DFT results

scandium(III) selenide in Fddd, +3% strain along [001], no Poisson relaxation; BEEF-vdW (remark: doubtful); conduction-band effective mass 0.51 m_0
sulfuryl chloride in Fdd2; r²SCAN+D3(BJ) (remark: doubtful: it relaxed to a cell whose proportions differ from the given one's by over 8%); conduction-band effective mass 1.27 m_0
MgZn3Te4 in P-43m; DFT (PBEsol); conduction-band effective mass 0.10 m_0
potassium bifluoride in P6₃/mmc; DFT (PBEsol); conduction-band effective mass 0.64 m_0
MgZn4Se2Te3 in R3m; r2SCAN meta-GGA; conduction-band effective mass 0.14 m_0
C10H6In2F4N4 in C2/m; HSE06+D3; conduction-band effective mass 1.30 m_0
C₉H₄Cl₃IO in P-1, at 3 GPa; HSE06+D3(BJ); conduction-band effective mass 1.80 m_0
TlBiF₆ in Fm-3m; HLE17; conduction-band effective mass 0.51 m_0
ZnMg₄SeTe₄ in Cm, +1.5% equibiaxial strain in (001); r2SCAN meta-GGA; conduction-band effective mass 0.19 m_0
BeMgSi₂P₄ in I-4; MS0; conduction-band effective mass 0.37 m_0
Rb₂GeBr₂I₂ in I4/mmm, -2% equibiaxial strain in (001); HSE06 hybrid DFT; conduction-band effective mass 0.18 m_0
Ga₅InTe₃Se₃ in Cm, +1% equibiaxial strain in (001); rev-vdW-DF2; conduction-band effective mass 0.15 m_0